Computed values

gallium zinc oxide (amorphous, 1 Ga per 2 Zn), in the absence of defects; HSE06 ΔSCF on r2SCAN geometries (remark: such values missed their lab check; a learned potential made the glass); change in the mean binding-energy difference O 1s less Zn 2p (relative to crystalline ZnO, highest of 7 quenched samples) -0.07 eV; scatter (1σ) of the change in the mean binding-energy difference O 1s less Zn 2p (over 7 quenched samples) 0.09 eV